Simulation summary

Au2In [Cmcm, no. 63] / DFT-PBEsol (remark: without LO-TO splitting) / highest phonon wavenumber at q = 0 (without LO–TO splitting): 145 1/cm
NaInHfF6 [P312, no. 149] / DFT-HSE06 / computed minimum direct band gap: 5.305 eV